With DFT (r2SCAN), we obtain for tetragonal scandium tellurate (space group P42/mnm) (temperature: 300) a maximum directional lattice thermal conductivity at room temperature from the Boltzmann transport equation with r2SCAN of 19.06 W m-1 K-1, a r2SCAN-BTE orientationally averaged lattice thermal conductivity at room temperature in the isotopically pure limit of 18.75 W m-1 K-1, a four-phonon contribution to the total scattering rate of heat-carrying phonons at room temperature (BTE, r2SCAN) of 3.0 %, a phonon mean free path at which the normalized cumulative κ_L reaches 0.5 (BTE with r2SCAN, T = 300 K) of 70.8 nm, an aa component of the lattice thermal conductivity tensor at room temperature (BTE with r2SCAN force constants) of 18.23 W m-1 K-1 and a lattice thermal cond. κ_latt ∥ b (T = 300 K, r2SCAN, Boltzmann eq.) of 18.23 W m-1 K-1.
Calculations on cubic Sc3SeS3 (space group I4132) with DFT (r2SCAN) yield a magnetic moment of 0.00 μ_B/atom.
With hybrid DFT (HSE06), we obtain for cubic PtSbAs (space group P213) a calculated E_g (direct) of 0.79 eV.
With G₀W₀@r2SCAN, we obtain for trigonal BaMg2P2 (space group P-3m1) a one-shot GW gap E_g to which the spectrum is adjusted of 2.15 eV and a bandgap calculated with G0W0 of 2.15 eV.
Calculations on orthorhombic SrMgO2 (space group Pnma) with DD-RSH-CAM with spin-orbit coupling yield a calculated energy band gap of 6.94 eV.
With DFT (r2SCAN), we obtain for monoclinic Si18BC16N (space group Pm) a bulk modulus B of 221 GPa.
With r2SCAN+rVV10, we obtain for triclinic BiNOF6 (space group P-1) a shear modulus G of 11 GPa and an elastic modulus (E) of 28 GPa.
With HSE06+D3, we obtain for trigonal SbSi3Te6 (space group P-31m) a calculated E_g (direct) of 1.21 eV, a crystal density of 5.37 g/cm^3 and a decomposition energy ΔE_d (compound minus competing phases) of 16 meV/atom.
In the lab, BaSiO3 (P212121) shows a formation enthalpy of -1610 kJ/mol. Calculations on cubic perovskite BaSiO3 (space group Pm-3m) with DFT (r2SCAN) yield an enthalpy of formation of -2.72 eV/atom.
Calculations on CuAl3Sb2Te2 (space group P-4m2) with DFT (r2SCAN) yield a volume of 28.4 A^3/atom.
With a photodiode's simulation (drift-diffusion, with HSE06's gap and AMSET on r2SCAN's bands), we obtain for 2H-carborundum (wavelength: 193, thickness: 1000, diameter: 30, bias: 2, gap: HSE06, bands: semilocal) a bandwidth (BW) as a photodiode of 42.05 GHz, a QE at 193 nm of 100 %, a bandwidth-efficiency product (BEP) of 42.05 GHz and a saturation current density J_sat of 6404.8 A/cm².
Calculations on a (10-3) slab of monoclinic Si13As9 (space group C2/m) with DFT (r2SCAN) (remark: may be polar) yield a γ_surf of 0.34 J/m².
With DFT (r2SCAN), we obtain for Mg2TiVWN5 (space group P63mc) a shear modulus G of 187 GPa and an elastic modulus (E) of 448 GPa.
Calculations on tetragonal Sc23VO32 (space group P4/mmm) with DFT (r2SCAN) yield an enthalpy of formation of -3.42 eV/atom.
With r2SCAN+rVV10, we obtain for tetragonal HgZnSiSe4 (space group I-4) a shear modulus G of 19 GPa and an elastic modulus (E) of 48 GPa.
Calculations on monoclinic ZnTaMo3O8 (space group P21) with r2SCAN+U yield a volume of 12.2 A^3/atom.
Calculations on CaDy2Ta2WN6 (space group Cmcm) (temperature: 300, mass of: Ca, mass: 173.0) with Boltzmann equation in r2SCAN, with Ca's mass set to 173 yield a wave-like tunneling fraction of the lattice thermal conductivity at room temperature from the Boltzmann transport equation in r2SCAN with the mass of one element altered of 0.88 %, a four-phonon scattering fraction for heat-carrying modes at room temperature from the Boltzmann transport equation with r2SCAN and an altered atomic mass for one element of 5.4 %, a phonon mean free path at 50% cumulative lattice thermal conductivity at room temperature (BTE, r2SCAN, one element's mass changed) of 90.9 nm, a lattice thermal conductivity along the a axis at room temperature from the Boltzmann transport equation in r2SCAN with the atomic mass of one element changed of 37.01 W m-1 K-1, a r2SCAN lattice thermal conductivity κ_lat in the b direction at room temperature from the Boltzmann transport equation with one element's mass altered of 38.93 W m-1 K-1 and a κ_ph ∥ c (300 K, phonon BTE, DFT-r2SCAN, modified mass for one element) of 25.34 W m-1 K-1.
With DFT (r2SCAN), we obtain for tetragonal CuBS2 (space group I-42d) an enthalpy of formation of -0.45 eV/atom.
Calculations on a (01-15) slab of rhombohedral AcScO3 (space group R-3c) with DFT (r2SCAN) yield a γ_surf of 1.42 J/m².
Calculations on a (101) slab of tetragonal ordered Ba0.5Sr0.5AgO2 (space group P4/mmm) with DFT (r2SCAN) yield an electron work function of 3.95 eV.
With hybrid DFT (HSE06), we obtain for tetragonal KSn2Br5 (space group I4/mcm) a calculated energy band gap of 2.98 eV.
Calculations on orthorhombic LiCaSb (space group Pnma) with DFT (r2SCAN) yield a calculated E_g (direct) of 1.01 eV.
Calculations on the (01-12) surface of YScNbN3 (space group P3m1) with DFT (r2SCAN) yield a γ_surf of 1.27 J/m².
With DFT (r2SCAN), we obtain for orthorhombic HoScGa (space group Pnma) an enthalpy of formation of -0.56 eV/atom.